Calculated properties

Within PBEsol, the HfZr2Cu(1 1 0) surface in No. 123 (slab thickness = 6.7 Å) is found to have an E_vac − EF of 3.90 eV. the Ag2In3Bi(1 1 0) surface in No. 42 (slab thickness = 9.9 Å) was studied in r2SCAN+SOC, where its E_vac − EF equals 4.02 eV. the RuNi8(1 0 1) surface in No. 139 (slab thickness = 12.7 Å) was studied in HSE06 (remark: doubtful: the cells may be in different spin or electronic states, so their differences needn't come from the stated change), where its E_vac − EF equals 4.39 eV. the Ta4PtNi(1 0 1) surface in No. 124 (slab thickness = 7.8 Å) was studied in WC, where its E_vac − EF equals 3.95 eV. the YScAuAg(1 1 0) surface in No. 99 (slab thickness = 9.7 Å) was studied in r2SCAN+SOC, where its E_vac − EF equals 3.41 eV. the Fe4Pd5(1 0 0) surface in No. 139 (slab thickness = 8.0 Å) was studied in HSE12, where its E_vac − EF equals 4.12 eV. Within WC, a film with its surfaces parallel to the (001) planes of ZrTiSn (≈8-Å-thick layer with the outermost Sn substituted by Ga, indices in the ordered crystal's lattice basis) is found to have an E_vac − EF of 3.14 eV. Within PBEsol, the HfTa2Nb2C5(1 0 0) surface in No. 12 (slab thickness = 10.6 Å) is found to have an E_vac − EF of 3.92 eV. A film with its surfaces parallel to the (11-20) planes of InGaTe (thickness of about 8 Å, with substitution of the outermost In by Y) was studied in LDA, where its E_vac − EF equals 4.27 eV. the Nb5Cr4Fe(1 0 1) surface in No. 123 (slab thickness = 12.0 Å) was studied in r²SCAN, where its E_vac − EF equals 3.87 eV. the MgIrZn(1 1 0) surface in No. 107 (slab thickness = 4.4 Å) was studied in HSE06, where its E_vac − EF equals 3.89 eV. the NbNiGe(0 0 1) surface in No. 139 (slab thickness = 6.4 Å) was studied in PBEsol, where its E_vac − EF equals 3.80 eV. the Ca2Pd2Ag(1 0 0) surface in No. 71 (slab thickness = 8.9 Å) was studied in HSE06, where its E_vac − EF equals 3.13 eV. the CrPdP(10-10) surface in No. 189 (slab thickness = 5.5 Å) was studied in r²SCAN, where its E_vac − EF equals 4.32 eV. Within optPBE-vdW, the Sc3CoIn3Ge2(10-10) surface in No. 189 (slab thickness = 18.2 Å) is found to have an E_vac − EF of 3.89 eV. the LaScPt2Zn(1 0 0) surface in No. 119 (slab thickness = 4.1 Å) was studied in HSE06, where its E_vac − EF equals 3.28 eV. Cl_Te in a sheet of Sc2PTe2 (4.17% Cl doping) was studied in HSE06 (remark: doubtful), where its E_vac − EF equals 5.34 eV. Within HSE06, a (001) film of Pd2AuCu2 (about 9 Å thick ({110} on the underlying tetragonal axes), with Pt for the outermost Pd) is found to have an E_vac − EF of 5.19 eV. The (100) surface of ZrIrPtZn in I-4m2 (4.1 Å film) was studied in BLYP, where its E_vac − EF equals 3.31 eV. A film with its surfaces parallel to the (100) planes of Co3PtNi2 (≈11-Å-thick layer with the outermost Ni substituted by Cu, indices in the ordered crystal's lattice basis) was studied in HSE06, where its E_vac − EF equals 4.07 eV. the SrPd2InSn(1 0 0) surface in No. 129 (slab thickness = 4.7 Å) was studied in TASK, where its E_vac − EF equals 2.77 eV. the Sc2Cu2Sn(1 1 0) surface in No. 65 (slab thickness = 11.9 Å) was studied in r2SCAN+SOC, where its E_vac − EF equals 3.37 eV. A (010) film of Cu3GeO4 (about 11 Å thick (on the ordered crystal's own axes), with S for the outermost O) was studied in r²SCAN, where its E_vac − EF equals 5.36 eV. Within HISS, the Rh2NiAl4(0001) surface in No. 166 (slab thickness = 13.3 Å) is found to have an E_vac − EF of 4.33 eV.